P42/mnm IrO2(100) on Pm-3m PrHg(110) / r2SCAN+rVV10 / ideal work of separation (W_sep) 3.51 J m⁻² / closest atomic contact across the interface 2.26 Å / contact potential difference V_CPD 2.73 eV
cubic NaCl (100)/tetragonal LaOCl (001) heterointerface / r2SCAN+rVV10 with HSE06 band edges / valence band lineup (NaCl measured from LaOCl) -0.342 eV / conduction band lineup (NaCl measured from LaOCl) 0.741 eV